First-principles data

Within r2SCAN+rVV10, the (010) surface plane of scandium gallium sulfide ScGaS3 (Cmc2_1) is found to have a surface energy γ of 0.1 J m-2.
Within r²SCAN, the (211) surface of MgSn (P4/mmm) is found to have a surface energy γ of 0.5 J m-2.
The (101) surface plane of oP10-iron tetraboride was studied in r²SCAN, where its surface energy γ equals 1.8 J m-2.
Within r²SCAN, the (100) surface plane of intermetallic Nd2IrAg (P2_1/m) is found to have a surface energy γ of 0.8 J m-2.
Within r²SCAN, the (20-21) surface of ErRhIn (P-62m) is found to have a surface energy γ of 1.3 J m-2.
Within r²SCAN, the (10-12) surface of BiRu2O6 (P-31m) is found to have a surface energy γ of 0.9 J m-2.
Within r²SCAN, the (211) surface plane of titanium tin oxide Ti3SnO (Pm-3m) is found to have a surface energy γ of 1.4 J m-2.
Within r²SCAN, the (11-20) surface plane of platinum telluride Pt3Te2 (R32) is found to have a surface energy γ of 0.8 J m-2.
Within r²SCAN, the (110) surface plane of B3C2La2 (Cmmm) is found to have a surface energy γ of 1.2 J m-2.
The (112) surface of tetragonal Fe2B (I4/mcm) was studied in r²SCAN, where its surface energy γ equals 2.6 J m-2.
The (10-11) surface plane of zinc tin nitride (P3m1) was studied in r²SCAN (remark: may be polar), where its surface energy γ equals 1.4 J m-2.
The (110) surface plane of intermetallic MoCr3 (Cmcm) (spin-restricted) was studied in DFT-LDA, where its surface energy γ equals 3.5 J m-2.